DFT results

Compound  System  Method  Remark  Result
Zn2SnO4 (P4122) with Al on 12.5% of the Zn sites (3.1×10²¹ cm⁻³)  periodic array of neutral dopants, site beside 6 O, at the undoped r2SCAN lattice, no spin-orbit coupling  LAK on r2SCAN geometries  not checked against measurements  energy shift of the bottom of the conduction band on doping, with the cores of the host atoms lined up -0.173 eV; fraction of spectral weight preserved at the conduction band edge 99 %; aluminum character of the conduction band edge 2.2 %
Cd-doped BP (F-43m, 6.7×10²⁰ cm⁻³, 1.56% of B sites substituted)  periodic charge-neutral doping, pristine r2SCAN lattice constants, SOC not included  DFT-r2SCAN  not checked against measurements; its carriers are neither clearly free nor bound  energy shift of the bottom of the conduction band on doping, with the cores of the host atoms lined up 0.034 eV; fraction of spectral weight preserved at the conduction band edge 96 %; cadmium character of the conduction band edge 1.1 %